Simulation summary

At the r2SCAN meta-GGA level, the (110) facet of tantalum gallium silicide (Ta3GaSi5) (C2) shows a specific surface energy of 2.26 J/m2.
According to r2SCAN+U+rVV10, VO[BO2F(OH)] (P-1) has a magnetic moment per atom of 0.00 μB/atom.
According to r2SCAN meta-GGA, scandium zirconium nitride (Sc2Zr3N4) (P-3m1) has a degree of elongation of the equilibrium particle shape of 1.06, a flatness of the minimum-surface-energy crystal shape of 1, a percentage of total facet area from the dominant form in the equilibrium morphology of 92 %, a surface energy weighted by Wulff facet area fractions of 1.48 J/m2, a formation energy of a 5 nm nanoparticle of -1.677 eV per atom and a Wulff shape sphericity Ψ of 0.82.
According to r2SCAN meta-GGA, the (011) LuSc22MoSe24S24 surface (P1) has a specific surface energy of 0.24 J/m2.
At the r2SCAN meta-GGA level, the (100) facet of silver palladium oxide (AgPd7O12) (P2/m) shows a specific surface energy of 1.23 J/m2.
At the HSE06 hybrid DFT level, lithium gallium sulfide (Li7Ga9S16) (P1) shows a calculated min. direct gap of 2.69 eV and a calculated band gap including spin-orbit coupling of 2.36 eV.
At the r2SCAN meta-GGA level, sodium gallium fluoride (Na2GaF5) (Cmcm) shows a magnetic moment per atom of 0.00 μB/atom.
According to r2SCAN meta-GGA, barium titanium nitride (BaTi4N4) (P-42m) has a magnetic moment per atom of 0.00 μB/atom.